Calculated properties

Au3Po4Ta (P-43m, cubic) | r2SCAN+rVV10 | E_hull 64 meV per atom | cohesive energy 3.68 eV atom⁻¹ | calculated density 10.62 g/cm3 | spin-orbit-corrected formation energy per atom 0.081 eV atom⁻¹